First-principles data

Compound & Space group & Method & Remark & Result \\
\hline
Zr5Sn3P & P63/mcm & r2SCAN & - & net magnetic moment 0.00 μB/atom \\
(001)-oriented Tl2ZrTe3 surface & P21/m, #11 & the study of adsorption in HSE06+D4 (starting from r2SCAN+rVV10's structures) & at this coverage & adsorption energy of H by HSE06+D4 1.05 eV \\
CaBi2O4 & C2/m, #12 & r2SCAN & - & shear modulus 29 GPa; Young's modulus 72 GPa \\
Ga2TiO5 & Cmcm, #63 & r2SCAN & - & density 4.99 g/cm³; energy above competing phases 42 meV/atom; cohesive energy 5.55 eV/atom \\
Li2CaPt3 & P6/mmm & r2SCAN & - & density 10.66 g/cm³; energy above competing phases 30 meV/atom; cohesive energy 4.48 eV/atom; states at Fermi level 0.33 per eV per atom \\
Ca6Pb5 & Immm, #71 & r2SCAN+rVV10 & - & net magnetic moment 0.00 μB/atom \\
pyrophanite (MnTiO3) & R-3 & r2SCAN+U & - & energy of a vacancy of O in a face 5.59 eV \\
MnZr3(P2O7)4 & P1, #1 & HSEsol & - & computed band gap 3.52 eV \\